Calculated properties

According to PBEsol on HSE06 geometries, an interstitial Ti atom in gallium mononitride (charge +2, spin 1, about C3v symmetry, nucleus: Ga with 4 N at 1.82 to 2.12 Å and 1 Ti at 2.34 Å, 2.34 Å from the atom with the most spin, mean of 3 alike) has a C_Q(⁶⁹Ga) of -63.5 MHz and a Voronoi spin population of the atom of 0.048 electrons.